Relaxed structures from a DFT study of AlClI adsorbed on Al-terminated Ni2Al3(10-11)

They can include metastable forms and reference structures, such as a clean host or a free molecule. Learned potentials proposed many of the starting structures, and made any amorphous part.

A slab (Al61ClINi30), relaxed in rev-vdW-DF2 with the first 50 atoms held:
93
Lattice="11.7163 0 0 -5.5533 10.3166 0 0 0 25" pbc="T T F"
Al 5.361 1.13 6
Al 1.908 3.193 6
Al -1.546 5.256 6
Al 6.716 7.32 6
Al 3.262 9.383 6
Al 2.685 0.572 6.107
Al 8.154 1.882 6.054
Al -0.769 2.635 6.107
Al 4.7 3.946 6.054
Al 7.493 4.698 6.107
Al 1.246 6.009 6.054
Al 4.039 6.762 6.107
Al -2.208 8.072 6.054
Al 0.585 8.825 6.107
Al 6.055 10.136 6.054
Ni 9.837 0.777 7.418
Ni 6.383 2.841 7.418
Ni 2.929 4.904 7.418
Ni -0.524 6.967 7.418
Ni -3.978 9.031 7.418
Ni 7.162 0.221 7.528
Ni 3.708 2.284 7.528
Ni 0.254 4.348 7.528
Ni -3.2 6.411 7.528
Ni 5.063 8.474 7.528
Al 2.598 0.427 8.839
Al -0.856 2.49 8.839
Al 7.407 4.553 8.839
Al 3.953 6.617 8.839
Al 0.499 8.68 8.839
Al 5.391 1.179 8.892
Al 8.184 1.932 8.946
Al 1.937 3.243 8.892
Al 4.73 3.995 8.946
Al -1.517 5.306 8.892
Al 1.276 6.059 8.946
Al 6.746 7.369 8.892
Al -2.178 8.122 8.946
Al 3.292 9.433 8.892
Al 6.085 10.185 8.946
Ni 7.074 0.074 10.257
Ni 3.62 2.138 10.257
Ni 0.166 4.201 10.257
Ni -3.287 6.264 10.257
Ni 4.975 8.328 10.257
Ni 0.945 1.582 10.366
Ni 9.207 3.645 10.366
Ni 5.753 5.708 10.366
Ni 2.299 7.771 10.366
Ni -1.155 9.835 10.366
Al 8.119 1.789 11.641
Al 4.647 3.858 11.64
Al 1.195 5.921 11.641
Al -2.273 7.997 11.641
Al 2.618 0.444 11.707
Al -0.85 2.515 11.707
Al 7.416 4.564 11.7
Al 3.977 6.657 11.734
Al 0.504 8.693 11.7
Al 5.994 10.034 11.662
Al 5.423 1.219 11.768
Al 1.957 3.276 11.758
Al -1.497 5.353 11.768
Al 6.769 7.395 11.811
Al 3.303 9.465 11.812
Ni 0.843 1.41 13.146
Ni 9.906 0.859 13.243
Ni 9.087 3.477 13.198
Ni 2.957 4.951 13.239
Ni 5.638 5.526 13.17
Ni 2.195 7.584 13.171
Ni -3.94 9.13 13.244
Ni -1.245 9.649 13.199
Ni 6.446 2.918 13.274
Ni -0.486 7.059 13.275
Al 8.012 1.576 14.408
Al 4.548 3.68 14.423
Al 7.522 4.804 14.448
Al 1.085 5.748 14.424
Al -2.412 7.8 14.408
Al 0.664 8.9 14.449
Al 2.709 0.609 14.476
Al 5.348 1.113 14.464
Al -0.748 2.673 14.476
Al 1.886 3.158 14.462
Al -1.554 5.236 14.464
Al 3.986 6.67 14.532
Al 6.638 7.344 14.571
Al 3.319 9.328 14.574
Al 5.992 10.032 14.565
Al 4.905 8.218 16.465
I 0.112 0.18 17.283
Cl 4.387 7.332 18.351

A slab (Al61ClINi30), relaxed in rev-vdW-DF2 with the first 50 atoms held:
93
Lattice="11.7163 0 0 -5.5533 10.3166 0 0 0 25" pbc="T T F"
Al 5.361 1.13 6
Al 1.908 3.193 6
Al -1.546 5.256 6
Al 6.716 7.32 6
Al 3.262 9.383 6
Al 2.685 0.572 6.107
Al 8.154 1.882 6.054
Al -0.769 2.635 6.107
Al 4.7 3.946 6.054
Al 7.493 4.698 6.107
Al 1.246 6.009 6.054
Al 4.039 6.762 6.107
Al -2.208 8.072 6.054
Al 0.585 8.825 6.107
Al 6.055 10.136 6.054
Ni 9.837 0.777 7.418
Ni 6.383 2.841 7.418
Ni 2.929 4.904 7.418
Ni -0.524 6.967 7.418
Ni -3.978 9.031 7.418
Ni 7.162 0.221 7.528
Ni 3.708 2.284 7.528
Ni 0.254 4.348 7.528
Ni -3.2 6.411 7.528
Ni 5.063 8.474 7.528
Al 2.598 0.427 8.839
Al -0.856 2.49 8.839
Al 7.407 4.553 8.839
Al 3.953 6.617 8.839
Al 0.499 8.68 8.839
Al 5.391 1.179 8.892
Al 8.184 1.932 8.946
Al 1.937 3.243 8.892
Al 4.73 3.995 8.946
Al -1.517 5.306 8.892
Al 1.276 6.059 8.946
Al 6.746 7.369 8.892
Al -2.178 8.122 8.946
Al 3.292 9.433 8.892
Al 6.085 10.185 8.946
Ni 7.074 0.074 10.257
Ni 3.62 2.138 10.257
Ni 0.166 4.201 10.257
Ni -3.287 6.264 10.257
Ni 4.975 8.328 10.257
Ni 0.945 1.582 10.366
Ni 9.207 3.645 10.366
Ni 5.753 5.708 10.366
Ni 2.299 7.771 10.366
Ni -1.155 9.835 10.366
Al 8.092 1.81 11.646
Al -2.239 7.988 11.647
Al 6.007 10.053 11.642
Al 2.618 0.449 11.712
Al -0.838 2.527 11.722
Al 1.974 3.287 11.738
Al 4.636 3.86 11.683
Al 7.41 4.573 11.716
Al 1.192 5.893 11.71
Al 3.985 6.658 11.741
Al 0.51 8.711 11.722
Al 5.418 1.221 11.772
Al -1.502 5.353 11.77
Al 6.785 7.412 11.76
Al 3.312 9.484 11.752
Ni 2.202 7.614 13.11
Ni 0.828 1.401 13.188
Ni 9.096 3.462 13.193
Ni 2.981 4.996 13.219
Ni 5.649 5.535 13.209
Ni -1.265 9.646 13.219
Ni 9.878 0.869 13.255
Ni 6.399 2.952 13.306
Ni -0.428 7.023 13.294
Ni -3.9 9.124 13.265
Al 7.974 1.613 14.416
Al 1.833 3.272 14.399
Al 6.697 7.324 14.449
Al -2.359 7.745 14.409
Al 3.257 9.354 14.435
Al 5.896 9.866 14.414
Al 2.724 0.703 14.455
Al 5.322 1.138 14.464
Al -0.759 2.641 14.502
Al 7.571 4.795 14.461
Al -1.428 5.183 14.459
Al 0.634 8.868 14.494
Al 4.546 3.795 14.615
Al 4.039 6.795 14.569
Al 1.266 5.961 14.756
Al 2.82 6.319 16.851
I 4.463 4.122 17.362
Cl 2.643 7.351 18.71

A slab (Al61ClINi30), relaxed in rev-vdW-DF2 with the first 50 atoms held:
93
Lattice="11.7163 0 0 -5.5533 10.3166 0 0 0 25" pbc="T T F"
Al 5.361 1.13 6
Al 1.908 3.193 6
Al -1.546 5.256 6
Al 6.716 7.32 6
Al 3.262 9.383 6
Al 2.685 0.572 6.107
Al 8.154 1.882 6.054
Al -0.769 2.635 6.107
Al 4.7 3.946 6.054
Al 7.493 4.698 6.107
Al 1.246 6.009 6.054
Al 4.039 6.762 6.107
Al -2.208 8.072 6.054
Al 0.585 8.825 6.107
Al 6.055 10.136 6.054
Ni 9.837 0.777 7.418
Ni 6.383 2.841 7.418
Ni 2.929 4.904 7.418
Ni -0.524 6.967 7.418
Ni -3.978 9.031 7.418
Ni 7.162 0.221 7.528
Ni 3.708 2.284 7.528
Ni 0.254 4.348 7.528
Ni -3.2 6.411 7.528
Ni 5.063 8.474 7.528
Al 2.598 0.427 8.839
Al -0.856 2.49 8.839
Al 7.407 4.553 8.839
Al 3.953 6.617 8.839
Al 0.499 8.68 8.839
Al 5.391 1.179 8.892
Al 8.184 1.932 8.946
Al 1.937 3.243 8.892
Al 4.73 3.995 8.946
Al -1.517 5.306 8.892
Al 1.276 6.059 8.946
Al 6.746 7.369 8.892
Al -2.178 8.122 8.946
Al 3.292 9.433 8.892
Al 6.085 10.185 8.946
Ni 7.074 0.074 10.257
Ni 3.62 2.138 10.257
Ni 0.166 4.201 10.257
Ni -3.287 6.264 10.257
Ni 4.975 8.328 10.257
Ni 0.945 1.582 10.366
Ni 9.207 3.645 10.366
Ni 5.753 5.708 10.366
Ni 2.299 7.771 10.366
Ni -1.155 9.835 10.366
Al 8.088 1.807 11.641
Al 1.211 5.915 11.641
Al -2.263 7.984 11.638
Al 6.004 10.046 11.639
Al 2.62 0.462 11.726
Al -0.849 2.504 11.7
Al 4.641 3.846 11.667
Al 7.422 4.569 11.707
Al 3.959 6.637 11.706
Al 0.508 8.692 11.698
Al 5.413 1.208 11.808
Al 1.953 3.275 11.81
Al -1.486 5.346 11.765
Al 6.764 7.401 11.766
Al 3.312 9.479 11.766
Ni 0.839 1.39 13.171
Ni 9.12 3.459 13.191
Ni 5.653 5.542 13.167
Ni 2.177 7.608 13.189
Ni -3.95 9.079 13.247
Ni -1.272 9.649 13.166
Ni 9.874 0.869 13.269
Ni 6.418 2.943 13.261
Ni 3.002 4.984 13.259
Ni -0.461 7.043 13.268
Al 7.958 1.621 14.411
Al 1.109 5.717 14.412
Al -2.36 7.795 14.417
Al 0.607 8.922 14.45
Al 5.883 9.868 14.419
Al 2.642 0.495 14.507
Al -0.697 2.698 14.452
Al 7.543 4.751 14.462
Al -1.542 5.231 14.461
Al 4.062 6.832 14.46
Al 6.699 7.289 14.478
Al 3.236 9.376 14.463
Al 5.288 1.143 14.553
Al 1.948 3.14 14.561
Al 4.649 3.862 14.579
Al 3.56 2.06 16.431
Cl 4.737 4.025 16.956
I 2.936 0.951 18.622

A slab (Al61ClINi30), relaxed in rev-vdW-DF2 with the first 50 atoms held:
93
Lattice="11.7163 0 0 -5.5533 10.3166 0 0 0 25" pbc="T T F"
Al 5.361 1.13 6
Al 1.908 3.193 6
Al -1.546 5.256 6
Al 6.716 7.32 6
Al 3.262 9.383 6
Al 2.685 0.572 6.107
Al 8.154 1.882 6.054
Al -0.769 2.635 6.107
Al 4.7 3.946 6.054
Al 7.493 4.698 6.107
Al 1.246 6.009 6.054
Al 4.039 6.762 6.107
Al -2.208 8.072 6.054
Al 0.585 8.825 6.107
Al 6.055 10.136 6.054
Ni 9.837 0.777 7.418
Ni 6.383 2.841 7.418
Ni 2.929 4.904 7.418
Ni -0.524 6.967 7.418
Ni -3.978 9.031 7.418
Ni 7.162 0.221 7.528
Ni 3.708 2.284 7.528
Ni 0.254 4.348 7.528
Ni -3.2 6.411 7.528
Ni 5.063 8.474 7.528
Al 2.598 0.427 8.839
Al -0.856 2.49 8.839
Al 7.407 4.553 8.839
Al 3.953 6.617 8.839
Al 0.499 8.68 8.839
Al 5.391 1.179 8.892
Al 8.184 1.932 8.946
Al 1.937 3.243 8.892
Al 4.73 3.995 8.946
Al -1.517 5.306 8.892
Al 1.276 6.059 8.946
Al 6.746 7.369 8.892
Al -2.178 8.122 8.946
Al 3.292 9.433 8.892
Al 6.085 10.185 8.946
Ni 7.074 0.074 10.257
Ni 3.62 2.138 10.257
Ni 0.166 4.201 10.257
Ni -3.287 6.264 10.257
Ni 4.975 8.328 10.257
Ni 0.945 1.582 10.366
Ni 9.207 3.645 10.366
Ni 5.753 5.708 10.366
Ni 2.299 7.771 10.366
Ni -1.155 9.835 10.366
Al 8.091 1.809 11.635
Al 1.209 5.927 11.64
Al -2.267 7.99 11.649
Al 6.009 10.047 11.639
Al 2.616 0.458 11.725
Al -0.848 2.507 11.694
Al 4.639 3.844 11.673
Al 3.962 6.637 11.71
Al 0.508 8.694 11.702
Al 5.418 1.208 11.764
Al 1.951 3.292 11.755
Al 7.444 4.599 11.758
Al -1.474 5.346 11.764
Al 6.76 7.399 11.816
Al 3.313 9.479 11.769
Ni 5.658 5.524 13.143
Ni 0.833 1.414 13.174
Ni 9.108 3.445 13.176
Ni 2.191 7.583 13.219
Ni -1.274 9.645 13.21
Ni 9.879 0.881 13.252
Ni 6.387 2.919 13.261
Ni 2.991 4.971 13.259
Ni -0.456 7.067 13.254
Ni -3.939 9.117 13.257
Al 5.252 1.176 14.449
Al 7.949 1.582 14.397
Al -0.699 2.75 14.435
Al 1.984 3.133 14.441
Al 1.058 5.676 14.394
Al -2.383 7.796 14.434
Al 0.645 8.947 14.445
Al 5.901 9.907 14.414
Al 2.668 0.574 14.507
Al -1.612 5.271 14.461
Al 4.089 6.783 14.469
Al 3.298 9.348 14.463
Al 4.618 3.844 14.626
Al 7.505 4.596 14.586
Al 6.674 7.321 14.582
Al 7.004 5.88 16.738
I 4.632 4.509 17.318
Cl 7.954 6.351 18.59

A slab (Al61ClINi30), relaxed in rev-vdW-DF2 with the first 50 atoms held:
93
Lattice="11.7163 0 0 -5.5533 10.3166 0 0 0 25" pbc="T T F"
Al 5.361 1.13 6
Al 1.908 3.193 6
Al -1.546 5.256 6
Al 6.716 7.32 6
Al 3.262 9.383 6
Al 2.685 0.572 6.107
Al 8.154 1.882 6.054
Al -0.769 2.635 6.107
Al 4.7 3.946 6.054
Al 7.493 4.698 6.107
Al 1.246 6.009 6.054
Al 4.039 6.762 6.107
Al -2.208 8.072 6.054
Al 0.585 8.825 6.107
Al 6.055 10.136 6.054
Ni 9.837 0.777 7.418
Ni 6.383 2.841 7.418
Ni 2.929 4.904 7.418
Ni -0.524 6.967 7.418
Ni -3.978 9.031 7.418
Ni 7.162 0.221 7.528
Ni 3.708 2.284 7.528
Ni 0.254 4.348 7.528
Ni -3.2 6.411 7.528
Ni 5.063 8.474 7.528
Al 2.598 0.427 8.839
Al -0.856 2.49 8.839
Al 7.407 4.553 8.839
Al 3.953 6.617 8.839
Al 0.499 8.68 8.839
Al 5.391 1.179 8.892
Al 8.184 1.932 8.946
Al 1.937 3.243 8.892
Al 4.73 3.995 8.946
Al -1.517 5.306 8.892
Al 1.276 6.059 8.946
Al 6.746 7.369 8.892
Al -2.178 8.122 8.946
Al 3.292 9.433 8.892
Al 6.085 10.185 8.946
Ni 7.074 0.074 10.257
Ni 3.62 2.138 10.257
Ni 0.166 4.201 10.257
Ni -3.287 6.264 10.257
Ni 4.975 8.328 10.257
Ni 0.945 1.582 10.366
Ni 9.207 3.645 10.366
Ni 5.753 5.708 10.366
Ni 2.299 7.771 10.366
Ni -1.155 9.835 10.366
Al 8.119 1.79 11.639
Al 4.645 3.853 11.636
Al 1.191 5.916 11.636
Al -2.273 7.997 11.639
Al 2.615 0.441 11.708
Al -0.851 2.512 11.708
Al 7.415 4.566 11.701
Al 3.965 6.638 11.705
Al 0.506 8.693 11.701
Al 5.997 10.039 11.666
Al 5.422 1.217 11.764
Al 1.956 3.275 11.762
Al -1.498 5.352 11.764
Al 6.767 7.401 11.808
Al 3.309 9.467 11.807
Ni 0.855 1.431 13.159
Ni 9.083 3.479 13.193
Ni 2.955 4.946 13.22
Ni 5.626 5.52 13.178
Ni 2.194 7.57 13.178
Ni -1.241 9.647 13.194
Ni 9.911 0.853 13.267
Ni 6.447 2.913 13.265
Ni -0.49 7.058 13.265
Ni -3.946 9.131 13.269
Al 8.017 1.595 14.414
Al 4.539 3.658 14.412
Al 1.07 5.732 14.413
Al -2.394 7.816 14.415
Al 2.741 0.632 14.464
Al 5.374 1.101 14.461
Al -0.744 2.713 14.464
Al 1.892 3.17 14.486
Al 7.507 4.787 14.457
Al -1.578 5.253 14.461
Al 3.969 6.643 14.503
Al 0.657 8.879 14.458
Al 6.651 7.329 14.551
Al 3.302 9.329 14.55
Al 6.031 10.097 14.571
Al 4.964 8.308 16.319
Cl 6.047 10.132 17.127
I 3.795 6.351 17.617
